Calculated properties

r2SCAN + transition-state theory gives interstitial hydrogen in amorphous indium gallium zinc oxide (In:Ga:Zn = 2:1:2) (S2 (161-atom structural model)) (remark: a learned potential made the glass; not checked against measurements) a ratio of the proton's diffusivity to the deuteron's (at 100 °C) of 2.4, a ratio of the proton's diffusivity to the deuteron's (at 200 °C) of 1.9, a ratio of the proton's diffusivity to the deuteron's (at 300 °C) of 1.7 and a ratio of the proton's diffusivity to the deuteron's (at 400 °C) of 1.6.